First-principles data

crystal & theory & remark & result \\
\hline
Mo–H bond scission of MoH* to Mo* + H* over Mo(321) & optB88-vdW//rev-vdW-DF2 & the same calculation in rev-vdW-DF2 missed its lab check & activation barrier from the adsorbed reactant 0.12 eV \\
decomposition of adsorbed NH2NH to adsorbed NH2N and adsorbed H on the nitrogen-terminated (10-11) face of ε-TaN & RPBE//rev-vdW-DF2 & - & activation barrier from the adsorbed reactant 0.81 eV \\
dissociation of adsorbed NH3 into adsorbed NH2 and H on Ir(211) & optB88-vdW//rev-vdW-DF2 & the same calculation in rev-vdW-DF2 missed its lab check & activation barrier from the adsorbed reactant 0.96 eV; energy of the transition state relative to the gas-phase reactant -0.47 eV \\
SiH3CH3* → SiH2CH3* + H* step on the Si-terminated RhSi(011) slab (MnP prototype, axes b < a < c) & r²SCAN+rVV10//rev-vdW-DF2 & the same calculation in rev-vdW-DF2 missed its lab check & activation barrier from the adsorbed reactant 0.08 eV; energy of the transition state relative to the gas-phase reactant -0.51 eV \\